rhodochrosite (MnCO3) (R-3c) by r2SCAN+U → average vibrational frequency of the manganese atoms 182 cm^-1, average vibrational frequency of the carbon atoms 1011 cm^-1, average vibrational frequency of the oxygen atoms 518 cm^-1